First-principles data

crystal & space group & system & method & remark & result \\
\hline
Au13Cu2 & P-1 & (110) surface, 7.9 Å thick film & WC & doubtful: it includes the strain energy of another functional's geometry & surface formation energy 1.51 J/m2 \\
TiPt4 & - & (001)-oriented film, ~14 Å thick, indexed on the ordered crystal's axes, outermost Pt replaced by Ni & HISS+SOC & - & computed VBM–CBM gap 0.00 eV \\
Rb2CdZn2O4 & C2/m & (110) surface, 13.1 Å thick film & GAM & - & conduction band minimum below the vacuum level 2.20 eV \\
Sr4Ca3 & - & (110)-oriented film, ≈10-Å-thick layer, film plane {110} in the underlying cubic frame, outermost Ca exchanged for Sc & HSE & - & computed VBM–CBM gap 0.00 eV \\